r²SCAN gives a (10-2)-oriented surface of In1 S3 Sc6 in P21/m (top layer ScIn, then Sc4S) a work function of 3.6 eV.
r²SCAN gives the Sn_Zr + Zr_Sn antisite pair in A15 Zr3Sn (charge: 0) an antisite pair formation energy (nearby sites) of 1.08 eV.
r2SCAN with HSE06 band edges gives magnesium at the yttrium position in Ca1 S4 Y2 in Pnma (direct coordinates 0.39 0.25 0.92, Wyckoff symbol 4c) (remark: further charges may be stable) an unpaired electron number in the q = 0 state of 1 and an unpaired electron number in the q = -1 state of 0.00.
r2SCAN+rVV10 gives a (11-1)-oriented surface of ordered BaTe0.5Se2.5 in Cm (top layer half a plane of Se, then Te and, on the other side, top layer half a plane of Se, then Ba2Se2) a mean surface energy γ of 0.55 J/m^2 and a tensile surface stress averaged over both faces and all in-plane directions of 0.4 N/m.